Al2 In2 N7 O1 Sc4 (Cm), close pair by r²SCAN => shortest distance between the two O atoms 2.711 Å